Calculated properties

1. reaction Ti(N(CH3)2)2Cl2(g) + 6 SiH3Cl(g) → TiSi2(s) + 2 CH3NCH2(g) + 4 SiCl2(g) + 10 H2(g): RPBE//rev-vdW-DF2 (remark: this method missed its lab check, putting depositions too far uphill) electronic reaction energy ΔEr 7.79 eV, reaction free energy at 200 °C with each gas at 1 bar 1.65 eV, reaction free energy at 300 °C with each gas at 1 bar 0.55 eV, reaction free energy at 400 °C with each gas at 1 bar -0.57 eV
2. the reaction Ir(MeCp)(cod)(g) + 37/2 H2(g) → Ir(s) + 14 CH4(g), cod: 1,5-cyclooctadiene: RPBE//rev-vdW-DF2 (remark: this method missed its lab check, putting depositions too far uphill) electronic reaction energy ΔEr -16.85 eV, reaction free energy at 200 °C with each gas at 1 bar -12.14 eV, reaction free energy at 300 °C with each gas at 1 bar -11.71 eV, reaction free energy at 400 °C with each gas at 1 bar -11.22 eV